| compound | space group | case | functional | formation enthalpy [eV/atom] |
|---|---|---|---|---|
| YHfB4 | P6/mmm | 1 + 1 superlattice | SCAN | -0.85 |
| RbCdP | P-6m2 | - | r²SCAN | -0.45 |
| K₃ScCl₆ | R-3 | - | GGA-PBEsol | -2.12 |
| Ni₃RhAl₆ | Amm2 | - | r²SCAN | -0.62 |